Calculated properties

* reaction Hf(CH3O)(MeCp)2* → Hf(CH3O)(MeCp)* + (MeCp)* on Hf/N-terminated HfN(100): rev-vdW-DF2 (remark: this method missed its lab check; only an estimate, as no saddle converged) barrier height from the adsorbed reactant to the transition state 0.23 eV
* the reaction SiH3CH3* → SiH2CH3* + H* on Si-terminated PtSi(011) (axes b < a < c) precovered with 3.8 CH2CHCH2 per nm², 1.58 nm² cell: optB88-vdW//rev-vdW-DF2 (remark: the same calculation in rev-vdW-DF2 missed its lab check on clean surfaces' barriers) barrier height from the adsorbed reactant to the transition state 0.93 eV, reverse barrier height, Eb,rev, from products at infinite separation on the surface 1.56 eV, apparent activation barrier, referenced to the gas-phase reactant 0.44 eV, ETS(covered) − ETS(clean), both relative to the gas phase 0.37 eV
* the reaction H2O2* → OOH* + H* on Rh(111) precovered with 1.9 acac per nm², 1.57 nm² cell, acac: acetylacetonate: r²SCAN+rVV10//rev-vdW-DF2 (remark: the same calculation in rev-vdW-DF2 missed its lab check on clean surfaces' barriers; an adsorbed state may be short-lived; only an estimate, as no saddle converged; the slab's lower magnetic state isn't used; a reactant or product has no intact minimum; further bonds break past the saddle) barrier height from the adsorbed reactant to the transition state 0.60 eV
* bond scission SiH₃CH₃* → SiH₂CH₃* + H* on Ru/Si-terminated CsCl-structure RuSi(110) bearing 8.2 coadsorbed CH₃ per nm², cell cross-section 0.97 nm^2: rev-vdW-DF2 (remark: this method missed its lab check on clean surfaces' barriers; the surface itself rearranges; the layer rearranges into a higher form than its reference, and a lower one may exist) barrier height from the adsorbed reactant to the transition state 0.32 eV, reverse barrier height, Eb,rev, from products at infinite separation on the surface 0.58 eV, apparent activation barrier, referenced to the gas-phase reactant 0.00 eV, ETS(covered) − ETS(clean), both relative to the gas phase 1.29 eV
* reaction Al(CH3)2Cl* → Al(CH3)2* + Cl* on Al-terminated θ-CuAl2(001) precovered with 2.2 hfac per nm², 1.83 nm² cell, hfac: hexafluoroacetylacetonate: optB88-vdW//rev-vdW-DF2 (remark: the same calculation in rev-vdW-DF2 missed its lab check on clean surfaces' barriers; the layer rearranges into a lower form than its reference; the layer has a lower arrangement that the search missed; the surface itself rearranges; counts from the reactant's rearranged layer; the top may be too high, as its layer is in a higher form than the reactant's; the search may have missed a lower arrangement of the layer) barrier height from the adsorbed reactant to the transition state 0.54 eV
* AlH₃* → AlH₂* + H* on Al/Ru-terminated RuAl(110): optB88-vdW//rev-vdW-DF2 (remark: the same calculation in rev-vdW-DF2 missed its lab check; the top lies below the separated reactants or products) barrier height from the adsorbed reactant to the transition state 0.04 eV, apparent activation barrier, referenced to the gas-phase reactant -3.66 eV
* dissociation of adsorbed CH₃CH₂OH into CH₃CH₂O* and H* on Ru(0001) bearing 1.3 2,3-dimethyl-1,3-butadiene per nm², 1.59 nm² cell, dmbd: 2,3-dimethylbutadiene: r²SCAN+rVV10//rev-vdW-DF2 (remark: the same calculation in rev-vdW-DF2 missed its lab check on clean surfaces' barriers) barrier height from the adsorbed reactant to the transition state 0.73 eV, reverse barrier height, Eb,rev, from products at infinite separation on the surface 1.46 eV
* NiCl₂* dissociation into NiCl* and Cl* on Si-terminated NiSi₂(111) with 7.8 preadsorbed H atoms per nm², cell cross-section 1.15 nm^2: optB88-vdW//rev-vdW-DF2 (remark: the same calculation in rev-vdW-DF2 missed its lab check on clean surfaces' barriers; the layer rearranges into a higher form than its reference, and a lower one may exist; it may split as it lands) barrier height from the adsorbed reactant to the transition state 0.52 eV
* loss of the acetylacetonate ligand from Al(acac)(CH₃)* giving Al(CH₃)* + acac* on Pt(111), acac: acetylacetonate: RPBE//rev-vdW-DF2 (remark: DFT didn't follow the whole path) barrier height from the adsorbed reactant to the transition state 1.72 eV
* the reaction Al(CH3)Cl2* → AlCl2* + CH3* on Al-terminated NiAl(100): r²SCAN+rVV10//rev-vdW-DF2 (remark: the same calculation in rev-vdW-DF2 missed its lab check) barrier height from the adsorbed reactant to the transition state 0.64 eV, apparent activation barrier, referenced to the gas-phase reactant -2.11 eV
* reaction Ir(C2H4)2(Cp)* → Ir(cyclo[CCHCHCHCH])(C2H4)2* + H* on Ir(211): optB88-vdW//rev-vdW-DF2 (remark: the same calculation in rev-vdW-DF2 missed its lab check; an adsorbate's ring lies on the surface, and has nearly left its metal; the barrier may be far too high, as the path may not begin at the reactant's lowest pose; it probably has a faster way to split) barrier height from the adsorbed reactant to the transition state 1.23 eV
* reaction Mo((CH3)3CN)2(N(CH3)2)2* → Mo(CH3C(CH2)(CH3)N)((CH3)3CN)(N(CH3)2)2* + H* on Si-terminated tetragonal MoSi2(112) precovered with 1.8 (CH3)3CN per nm², cell cross-section 1.65 nm^2: optB88-vdW//rev-vdW-DF2 (remark: the same calculation in rev-vdW-DF2 missed its lab check on clean surfaces' barriers; the surface itself rearranges) barrier height from the adsorbed reactant to the transition state 2.08 eV, apparent activation barrier, referenced to the gas-phase reactant 0.24 eV